DFT results

With HSE06 on r²SCAN geometries, we obtain for an O atom (bonded to 1 In, 1 Ga and 1 Zn; 3.70 Å from the defect) at interstitial H (charge -1; as a hydroxyl; nearest metals Ga at 2.3 Å, Ga at 2.4 Å, Zn at 2.4 Å, In at 2.6 Å and Zn at 2.7 Å) in glassy InGaZnO4 (remark: such values missed their lab check; a learned potential made the glass; it may ionize in a larger cell; metals trap two of the electrons, and in HSE06 such forms are almost never as stable as charge +1; includes a lasting rearrangement of the glass) a C_Q (e²qQ/h) of ¹⁷O of 4.47 MHz.